{"formula": "gaseous CoF3⁺", "case": "sextet, cation of: cobalt trifluoride", "xc": "ωB97M-V//ωB97X-D3(BJ)", "remark": "a ground state's spin is unsure", "relative electronic energy of the quartet state (sextet = 0) [eV]": 0.12}
{"formula": "amorphous indium zinc oxide with an atomic In:Zn ratio of 1:1", "case": "O atom (bonded to 2 In and 1 Zn at 1.98 to 2.16 Å), undefected host, quenched structure no. 2", "xc": "HSE06 on r2SCAN geometries", "remark": "such values missed their lab check; a learned potential made the glass", "¹⁷O NMR quadrupolar coupling parameter C_Q [MHz]": 4.04}
{"formula": "BaTiO3 perovskite with 1 Ti on Ba sites and 1 barium vacancy per 8 f.u.", "case": "min-energy config. found, stress = 0, SG Pm, axes apc ≤ bpc ≤ cpc", "xc": "PBEsol on r2SCAN+rVV10 geometries", "remark": "not checked against measurements", "a-axis Born effective charge averaged over the Ba atoms [e]": 2.68, "average Z*bb(Ba) [e]": 2.71, "mean Z*cc(Ba) [e]": 2.98, "a-axis Born effective charge averaged over the Ti atoms [e]": 6.02, "average Z*bb(Ti) [e]": 6.04, "mean Z*cc(Ti) [e]": 4.36}
{"formula": "one cobalt atom on an unsupported hexagonal BN monolayer with a 21.8° tilt boundary of five- and seven-membered rings, with B-B bonds", "case": "relaxed adsorption geometry, approach from above", "xc": "r2SCAN+rVV10", "remark": "this method missed its lab check", "vertical displacement from the sheet midplane, upward positive [Å]": 1.77}